Calculated properties

Calculations on GePd2 (space group P6_3/mmc) (at a pressure of 12 GPa) with PBE yield a lattice constant a of 4.254 Å, a lattice constant c of 5.486 Å, a density of 11.03 g/cm³, a mean distance to the nearest neighbour of 2.552 Å, a shortest distance from Pd to its first shell of neighbours of 2.456 Å and a longest distance from Pd to its first shell of neighbours of 2.813 Å. When GePd2 (Fe2P type, P-62m) at ambient pressure is measured, the density is 10.69 g/cm³ (X-ray density). Calculations on InGaSbAs (space group R3m) with AM05 yield a density of states within about 0.2 eV of the Fermi level of 0.055 states/eV per atom. With CHGNet 0.3.0 (machine-learned potential), we obtain for CaHf2O6Pb (space group P4/mmm) (at a pressure of 3 GPa) a volume of 13.9 Å³ per atom. With r²SCAN, we obtain for ZrNiSi2 (space group Pmc21) (+0.5% biaxial strain in the (100) plane) a longest distance from Zr to its first shell of neighbours of 3.104 Å and a strain normal to the (100) plane of -0.557 %. With PBE+D3(BJ), we obtain for Ga4TeSe3 (space group P3m1) (-2.25% uniaxial strain along [1-100]) a lattice constant a of 3.799 Å, a lattice constant c of 32.31 Å, a density of 5.216 g/cm³, a mean distance to the nearest neighbour of 2.482 Å, a shortest distance from Ga to its first shell of neighbours of 2.442 Å and a longest distance from Ga to its first shell of neighbours of 2.617 Å. With PBEsol, we obtain for molybdenum (space group Im-3m) a density of states within about 0.2 eV of the Fermi level of 0.625 states/eV per atom and a mean Fermi velocity of 7.927 10⁵ m/s. Calculations on ZrSe2 (space group P-3m1) with PBE+D3(BJ) yield a density of 5.671 g/cm³, a mean distance to the nearest neighbour of 2.686 Å, a lattice constant a of 3.737 Å, a lattice constant c of 6.032 Å and a mean distance from the Zr site to its 6 nearest neighbours of 2.686 Å. When it is measured, the density is 5.48 g/cm³ (hexagonal) and a = 3.79, c = 6.18 Å (CdI2 type). Calculations on Mg3O5Zn2 (space group C2/m) (under biaxial strain of -0.8% in the (001) plane) with PET-OMAD-S (machine-learned potential) yield a volume of 9.4 Å³ per atom.